First-principles data

r2SCAN predicts that orthorhombic Ca6Au2Ga (Fmmm) has a colour parameter L* of 89, a redness (a*) of -5, a b* (CIELAB color) of 13 and a CIE 1976 a,b chroma of 14.
r2SCAN gives tetragonal Cr3MnAl2 (P4mm) a colour parameter L* of 77, a redness (a*) of -2, a b* (CIELAB color) of 1 and a CIE 1976 a,b chroma of 2.
r²SCAN+rVV10 gives monoclinic Ni3PdSe8 (C2/m) a colour parameter L* of 79, a redness (a*) of -2, a b* (CIELAB color) of 2 and a CIE 1976 a,b chroma of 2.
r²SCAN+rVV10 gives Sr2Ag4GeSb3 (P-4m2) a colour parameter L* of 68, a redness (a*) of 7, a b* (CIELAB color) of -1 and a CIE 1976 a,b chroma of 7.
r2SCAN predicts that tetragonal Sr5Au2In (I4/mcm) has a colour parameter L* of 84, a redness (a*) of -4, a b* (CIELAB color) of 0.00 and a CIE 1976 a,b chroma of 4.
r2SCAN gives AgZn2In2 (P4/mbm) a colour parameter L* of 94, a redness (a*) of 1, a b* (CIELAB color) of -1 and a CIE 1976 a,b chroma of 1.
r2SCAN gives CeOs2 (Fd-3m) a colour parameter L* of 81, a redness (a*) of -1, a b* (CIELAB color) of -2 and a CIE 1976 a,b chroma of 2.
r2SCAN predicts that Ca2Pd2Ag (C2/c) has a colour parameter L* of 76, a redness (a*) of 3, a b* (CIELAB color) of 5 and a CIE 1976 a,b chroma of 6.
r2SCAN predicts that BaAu4Sn12 (Im-3) has a colour parameter L* of 85, a redness (a*) of 0.00, a b* (CIELAB color) of 2 and a CIE 1976 a,b chroma of 2.
r2SCAN gives rhombohedral Ba2NiRhIn6 (R-3m) a colour parameter L* of 80, a redness (a*) of 2, a b* (CIELAB color) of 1 and a CIE 1976 a,b chroma of 2.
r2SCAN predicts that Ag3TeSe (R32) has a colour parameter L* of 65, a redness (a*) of 5, a b* (CIELAB color) of 9 and a CIE 1976 a,b chroma of 11.
r2SCAN predicts that tetragonal Sr2MgAu3Zn4 (P-4m2) has a colour parameter L* of 88, a redness (a*) of -1, a b* (CIELAB color) of 5 and a CIE 1976 a,b chroma of 5.